Calculated properties

Calculations on the monolayer PtSe2/Au (100) interface with r²SCAN+rVV10 with HSE06 band edges (remark: this method failed a lab check: a barrier's change between two contacts, against spectra) yield an n-SBH of 0.890 eV and a p-SBH of 0.851 eV.
With r²SCAN+rVV10, we obtain for Cu2GeS3 (010) on CsF (110) a work of separation W_sep of 0.577 J/m2, a shortest interatomic distance across the interface of 1.79 Å and an interface dipole of 2.25 eV.
Calculations on Sc5Si3C (P63/mcm) with r²SCAN+rVV10 yield a theoretical density of 3.37 g/cm3, an energy relative to the most stable decomposition products of 47 meV/atom, a crystal binding energy relative to isolated atoms of 5.60 eV/atom and an electronic DOS g(EF) of 0.61 per eV per atom.
Calculations on BaTiF6 (11-20) on CuGaS2 (101) with r²SCAN+rVV10 yield a work of separation W_sep of 0.222 J/m2, a shortest interatomic distance across the interface of 2.01 Å and an interface dipole of -0.972 eV.
With r²SCAN, we obtain for chrysoberyl (BeAl2O4) a formation enthalpy of -3.2 eV/atom. Measurements on it find a formation enthalpy of -2300.8 kJ/mol (chrysoberyl, 298.15 K).
With r²SCAN, we obtain for Ta2V4O9 (P-3c1) a largest site-resolved magnetic moment of 2.04 μB, a μ_0M_s of 0.00 T and an energy gain of the FM state over the most stable alternative spin configuration of -258 meV per magnetic atom.
Calculations on Ti3Al (0001) on BAs (111)A, coincidence cell 3 with r²SCAN+rVV10 (remark: this method failed a lab check: work of separation) yield a work of separation W_sep of 3.60 J/m2.
With r²SCAN+rVV10, we obtain for Im-3m Cr(100) on R3m GeTe(11-20) a shortest interatomic distance across the interface of 2.47 Å and an interface dipole of -0.984 eV.
Calculations on an Au3Ca/a-Al2O3 stack with r²SCAN (remark: a learned potential made the glass; this method failed a lab check: effective work function on HfO₂) yield an effective work function of the metal on the dielectric of 3.88 eV.
With GGA-PBEsol, we obtain for Ca4PbTi3O12 (P21/c) a compression modulus of 153 GPa.
Calculations on Li2ZrF6 (10-11)/orthorhombic BiVO4 (001) with r²SCAN+rVV10 with HSE06 band edges yield a valence band offset ΔEv (positive if lower in BiVO4) of -2.80 eV and a conduction band offset ΔEc (positive if lower in BiVO4) of 2.64 eV.
Calculations on AgScSe2 (10-10) on GaSe (0001) [P63/mmc] with r²SCAN+rVV10 yield a work of separation W_sep of 0.241 J/m2, a shortest interatomic distance across the interface of 3.73 Å and an interface dipole of 0.0440 eV.
Calculations on P42/mnm MgF2(100) on P212121 Ag2SiO3(011) with r²SCAN+rVV10 with HSE06 band edges yield a valence band offset ΔEv (positive if lower in Ag2SiO3) of -3.18 eV and a conduction band offset ΔEc (positive if lower in Ag2SiO3) of 4.44 eV.
With r²SCAN+rVV10, we obtain for Fm-3m Al(111) on P-3m1 La2O2S(0001), fit 4 a shortest interatomic distance across the interface of 1.86 Å and an interface dipole of 1.80 eV.
Calculations on V (100) on GaSb (100), coincidence cell 2 with r²SCAN+rVV10 yield a shortest interatomic distance across the interface of 2.57 Å and an interface dipole of -0.0863 eV.
With r²SCAN, we obtain for CdZnOS (Pca21) a volume of 17 Å^3/atom.
With r²SCAN+rVV10, we obtain for R-3c Cr2O3(01-12) on R-3m CdCN2(01-12) a work of separation W_sep of 1.02 J/m2, a shortest interatomic distance across the interface of 2.09 Å and an interface dipole of 0.816 eV.
Calculations on Ni2Ge/CdS (0001) with r²SCAN with HSE06 band edges (remark: this method failed a lab check: a barrier's change between two contacts on one III–V crystal; this method failed a lab check: a barrier's change between two nitrides or other such compounds on Si or Ge) yield an n-SBH of 0.272 eV and a p-SBH of 1.89 eV.
With GGA-PBEsol, we obtain for Hf2OsZn (Fm-3m) a compression modulus of 178 GPa.
With r²SCAN+rVV10, we obtain for V2O5 (001) on SnF3 (111) a work of separation W_sep of 0.137 J/m2, a shortest interatomic distance across the interface of 2.66 Å and an interface dipole of 0.167 eV.
With r²SCAN+rVV10, we obtain for F-43m CdS(100) on Pnnm OsP2(101) a work of separation W_sep of 1.67 J/m2, a shortest interatomic distance across the interface of 2.12 Å and an interface dipole of 1.22 eV.
Calculations on Ru (0001) on TiSi2 (111) [Fddd] with r²SCAN+rVV10 yield a work of separation W_sep of 4.23 J/m2, a shortest interatomic distance across the interface of 2.24 Å and a work function difference (Ru minus TiSi2) of 0.532 eV.
With HSE06 with spin–orbit coupling, we obtain for the Si1−xGex (x = 0.875)/Si1−xGex (x = 0.21875) heterojunction, (001) orientation, at the in-plane lattice constant of Si a conduction band offset ΔEc (positive if lower in Si0.125Ge0.875) of -0.267 eV, a valence band offset ΔEv (positive if lower in Si0.78125Ge0.21875) of 0.689 eV, a calculated band gap of Si0.125Ge0.875 of 0.534 eV and a calculated band gap of Si0.78125Ge0.21875 of 0.956 eV.
Calculations on LiF (100) on rhombohedral MoS2 (0001) with r²SCAN+rVV10 yield a work of separation W_sep of 0.308 J/m2, a shortest interatomic distance across the interface of 2.96 Å and an interface dipole of -0.0639 eV.